DFT results

The reaction O-[C3H9Si]* + MoO2Cl2 → O-MoO2Cl* + [C3H9Si]Cl at a full inhibitor layer of (diethylamino)trimethylsilane (bound by SiMe3(NEt2) + H* → SiC3H9* + C4H11N; 2.8 per nm²), less one molecule per cell, on amorphous SiO2 surface with an OH density of 4.1 nm⁻² (1.45 nm² surface unit cell, gas-phase pressure of 10 Pa) was studied in transition-state theory on HSE06-D3(BJ)//r²SCAN+rVV10 (remark: not checked against measurements; one patch of a glass that a learned potential made; the slab has a lower form; with estimated vibrations), where its log10 of the rate constant from the adsorbed state in s⁻¹ at 400 °C equals 0.8.